formula	symmetry	method	result
ScCo2Ge2	I4/mmm	r²SCAN	Co–Ge nearest-neighbor distance 2.29 angstrom; Sc–Ge nearest-neighbor distance 2.97 angstrom
monoclinic Dy₂Mo₃Si₄	P2₁/c	r²SCAN	Fermi-level DOS projected onto Dy 5d orbitals (per eV per Dy atom) 0.21; Fermi-level DOS projected onto Mo 4d orbitals (per eV per Mo atom) 0.69; Fermi-level DOS projected onto Si 3p orbitals (per eV per Si atom) 0.074
antimonselite (Sb₂Se₃)	-	r²SCAN+rVV10	average Bader volume per Sb atom 26.4 Å³; average Bader volume per Se atom 32.1 Å³
triclinic C₁₂H₉ClMnN₈	P1̄	r²SCAN with spin–orbit coupling	MAE per unit volume 0.016 MJ/m³; magnetic anisotropy energy (MAE) 0.033 meV per magnetic atom